First-principles data

gaseous NCl3, name: nitrogen trichloride / B2GP-PLYP-D3(BJ)//ωB97X-D3(BJ) (remark: not checked against measurements) / adiabatic ionization energy 9.54 eV / vertical electron affinity 1.04 eV / adiabatic electron affinity (the anion is much stretched) 2.37 eV / anion vertical detachment energy (the anion is much stretched) 3.62 eV
gaseous SiMe(NiPr2), name: (diisopropylamido)(methyl)silicon / ωB97M-V//ωB97X-D3(BJ) (remark: not checked against measurements) / adiabatic ionization energy 7.26 eV